Calculated properties

- Ga-Zn-O in the amorphous phase (Ga:Zn at. ratio 5:1), Ga atom (bonded to 4 O; 3.61 Å from the defect) at an O vacancy (charge +2; the missing O was bonded to 3 Ga; nearest metals Ga at 1.9 Å, Ga at 2.6 Å, Ga at 2.8 Å, Ga at 3.0 Å and Ga at 3.0 Å): r2SCAN (remark: not checked against measurements; a learned potential made the glass; includes a lasting rearrangement of the glass; without the cell's charged background, about 0.2 eV higher per unit of positive charge; with the core hole its sign may differ) Ga 1s XPS binding energy shift (initial-state approximation) referenced to the mean of all Ga sites in the defect-free film 0.08 eV, Ga 1s BE shift (initial state only, same atom, defective minus pristine) -0.17 eV
- H2O on the (0001) face of ruthenium precovered by N,N′-dimethylacetamidinate at 3.1 per nm², 1.59 nm² cell, Me-amd: N,N'-dimethylacetamidinate: rev-vdW-DF2 (remark: this method missed its lab check on clean surfaces) adsorption energy (negative values indicate binding) -0.45 eV
- NiSi2 [Fm-3m, cubic], substitutional Cd impurity at the Ni site (Cd(Ni)), chemical potentials bounded by the elemental phases or spontaneous vacancy formation, competing compounds not considered: optB86b-vdW on r²SCAN geometries (remark: not checked against measurements) solution energy of Cd under Ni-rich conditions, relative to bulk Cd 4.64 eV, solution energy of Cd under Si-rich conditions, relative to bulk Cd 3.66 eV
- hydrogen interstitial (H_i) in amorphous In-Zn oxide with In:Zn = 2:1, model 8 (168 atoms/cell): HSE06 + transition-state theory with r²SCAN prefactors (remark: a learned potential made the glass; the activation energy is too high, to judge by measurements; corrected for the glass's own relaxation) log10 of the pre-exponential factor of the diffusion coefficient in cm²/s, q = +1, from 100 to 400 °C -1.0
- Pt in place of one Si atom 5.1 Å below the Si/Ti-terminated Ti5Si3(0001) surface: rev-vdW-DF2 Pt height above the topmost atoms of the clean surface -5.09 Å, distance of Pt from the ideal lattice position 0.04 Å, Pt–Ti NN distance 2.62 Å, Pt–Si NN distance 2.88 Å, Bader charge on Pt -2.05 e, largest host-lattice atomic displacement u_max 0.09 Å
- bixbyite In2O3 [Ia-3, cubic], substitutional Ag impurity at the In site (Ag(In)), In site, CN = 6 (O), d_avg = 2.19 Å, M = 0 μB (q = 0), 1 μB (q = -1): HSE06 + one-dimensional multiphonon theory (remark: depends on where the coupling is taken; such values missed their lab check badly, and real capture can be far faster) direct multiphonon electron capture cross-section at 300 K, charge state 0 1.5e-19 cm², direct multiphonon electron capture cross-section at 150 K, charge state 0 1.7e-19 cm², direct multiphonon electron capture cross-section at 450 K, charge state 0 1.3e-19 cm², electron capture coefficient Cn at 300 K by direct multiphonon capture, initial charge state 0 3.6e-12 cm³/s, thermal activation energy of σn near 300 K, electron capture at q = 0 -0.01 eV
- CuCl (110) surface, reaction Cu* + Cl* + Hdmae(g) → Cu vacancy + Cu(dmae)(g) + HCl(g) (dmae = 2-dimethylaminoethoxide) at a top Cu atom (originally bonded to 3 Cl), 1.60 nm² supercell: HSE06-D3(BJ)//r²SCAN+rVV10 (remark: r2SCAN+rVV10 missed its lab check on which materials etch; the whole slab distorted, so it may not be the real surface) overall reaction energy per removed atom 3.93 eV
- hydrogen interstitial (H_i) in amorphous In-Hf oxide with In:Hf = 5:1, model 6 (155 atoms/cell): r2SCAN (remark: a learned potential made the glass; not checked against measurements; the RPA puts such levels lower in energy) conduction band minimum minus the (+1/-1) transition level from the lowest formation energy over sites in each charge state (only the hydride included for -1) -1.24 eV